Simulation summary

Task: estimate the PET-OMAD-S (machine-learned potential) result for Sc₂HfGaC (#123).
Answer: softest optical mode frequency at q = 0 (negative if unstable) 114.8 1/cm

Task: estimate the DFT (r2SCAN) result for Mg₂WAu₃ (#123).
Answer: heat of formation -0.14 eV per atom

Q: What does DFT-PBEsol give for Sr₉Te₂Se (#12) (fixed Ba₉Te₂Se cell)?
A: The softest optical mode frequency at q = 0 (negative if unstable) is 25.26 1/cm.

Task: estimate the evGW0@r²SCAN result for SiC (Imm2) (at 10 GPa).
Answer: computed direct gap Eg,dir 2.527 eV
In the lab, SiC (cubic, F-43m) at ambient pressure shows a smallest direct gap of 6.0 eV (300 K).